First-principles data

2H-GaAs, (10-10) slab, 6.9 Å thick layer by PBE -> theoretical minimum direct energy gap 1.151 eV; vs measured: bulk GaAs (F-43m): band gap = 1.43 eV (bulk)
TiRhCoAl in #99 by PBEsol -> K_0 202 GPa
Zr2TiSi3O12 in P2 by SCAN -> m_e* 2.09 m_e
YSc4GaN6 in #10, O-on-N substitution (site 2 of 4), 1/12 substitution by PBEsol -> energy of substitution -3.3 eV
Sr3Zn6AsP2Sb3 in P31m by PET-OMAD-S (machine-learned potential) -> E_f -0.5 eV per atom
MgZnO2, (001) slab, ~9 Å thick ({100} of the parent cubic lattice) by LDA (VWN) -> theoretical minimum direct energy gap 2.549 eV
antiperovskite K3AuO, N-on-O substitution, 1/7 substitution by LDA (remark: doubtful: it includes the strain energy of another functional's geometry) -> energy of substitution 5.2 eV
WMoS3Te in #156, neutral S-on-Te antisite, vs. pure elements, 24 atoms/cell by optB88-vdW -> E_form -2.0 eV
BaSrHfSnO6 in #10 by r²SCAN -> density 7.359 g/cm^3, avg. NN distance r_NN 2.213 Å, cell length a 5.802 Å, unit-cell parameter b 4.132 Å, length of lattice vector c 5.817 Å, interaxial angle β in the conventional cell 90.17 degrees
InGaAs2 in P3m1 by r²SCAN -> E_f -0.4 eV per atom
half-Heusler NbRuSb, (110) slab, 8.7 Å thick layer by r²SCAN -> avg. NN distance r_NN 2.543 Å, height difference between the highest and lowest nuclei in the film 6.952 Å, shortest interatomic distance 2.441 Å
Ta3NbO10 in Pm by PBEsol -> density 5.435 g/cm^3, avg. NN distance r_NN 1.860 Å, cell length a 5.690 Å, unit-cell parameter b 3.566 Å, length of lattice vector c 11.98 Å, interaxial angle β in the conventional cell 90.03 degrees
LiSbSe2 in #8, (010) slab, 11.4 Å thick layer by r²SCAN -> IP 5.1 eV
Pt2Cu2TeS3 in #139 by SevenNet-l3i5 (machine-learned potential) -> E_f 0.0 eV per atom
wurtzite ZnSe, (10-10) slab, 3.5 Å thick layer by r²SCAN -> conduction band minimum below the vacuum level 3.2 eV; vs measured: ZnSe (F-43m): electron affinity = 4.09 eV (300 K)
cubic ScN, neutral Sc vacancy defect, 32-atom host supercell by LDA -> D(E) averaged from about 0.4 eV below to about 0.4 eV above E_F 0.255 states/eV per atom